Simulation summary

Calculations on Fe3Co2Pt (space group P-3m1, #164) (+3.38% shear strain between [11-20] and [0001]) with EAM (force field) yield an energy relative to the unstrained structure of 2.824 meV/atom and a stress in shear of 2.324 GPa. With DFT-PBEsol, we obtain for perovskite RbMnF3 (space group Pm-3m) a maximum site-projected spin moment of 4.377 μ_B.